First-principles data

crystal, method, valence-band edge of the film above that of the substrate [eV], conduction-band edge of the film above that of the substrate [eV]
"F-43m AlP(110) on R-3 Y6WO12(11-20), fit 4", r2SCAN+rVV10 with HSE06 band edges, 0.980, -1.17
cubic BeS (110) deposited on cubic MgAl2O4 (110), r2SCAN+rVV10 with HSE06 band edges, 2.05, -1.14